compound	system	functional	remark	result
Ni(CH2CHCH2)2/purge/Si2Cl6/purge/H2/purge thermal ALD cycle for Ni2Si on δ-Ni2Si(100) (Ni-terminated, axes ordered b < a < c)	doses: 10 Pa for 2 s then 100 Pa for 10 s then 100 Pa for 10 s, with 5 s purges	a mean-field microkinetic model on RPBE//rev-vdW-DF2 (worse than guessing on published processes)	this model missed its lab check; growth from the precursor alone may be false; the precursor already loosens a ligand as it lands; the model has no sink for the precursor's carbon, so any that stays limits growth; unlimited, CVD-like growth from an endless supply of gas, off the film's composition, with solid C favoured	net areal density of Ni atoms added per cycle at 100 °C 9.2 atoms/nm²; net areal density of Si atoms added per cycle at 100 °C 0.00 atoms/nm²; net areal density of Ni atoms added per cycle at 200 °C 4000 atoms/nm²; net areal density of Si atoms added per cycle at 200 °C 0.00 atoms/nm²; net areal density of Ni atoms added per cycle at 300 °C 130000 atoms/nm²; net areal density of Si atoms added per cycle at 300 °C 0.00 atoms/nm²
thermal ALD of NiSi on Ni/Si-terminated NiSi(111) from Ni(CH2CHCH2)Cp, then SiH2Cl2	doses: 10 Pa for 2 s then 100 Pa for 10 s, with 5 s purges	a mean-field microkinetic model on r²SCAN+rVV10//rev-vdW-DF2 (worse than guessing on published processes)	this model missed its lab check; the model has no sink for the precursor's carbon, so any that stays limits growth; no growth of NiSi, with solid C favoured; that may be false, as this functional puts deposition too far uphill	net areal density of Ni atoms added per cycle at 100 °C 0.00 atoms/nm²; net areal density of Si atoms added per cycle at 100 °C 0.00 atoms/nm²
thermal ALD of NiSi2 on Si-terminated NiSi2(111) from NiCp2, then SiHCl3, then H2	doses: 10 Pa for 2 s then 100 Pa for 10 s then 100 Pa for 10 s, with 5 s purges	a mean-field microkinetic model on r²SCAN+rVV10//rev-vdW-DF2 (worse than guessing on published processes)	this model missed its lab check; growth from the precursor alone may be false; the model has no sink for the precursor's carbon, so any that stays limits growth; saturation is unsure, as dense layers rebuild the surface; no growth of NiSi2, with solid SiC favoured; that may be false, as this functional puts deposition too far uphill; not yet steady	net areal density of Ni atoms added per cycle at 200 °C 0.025 atoms/nm²; net areal density of Si atoms added per cycle at 200 °C 0.00 atoms/nm²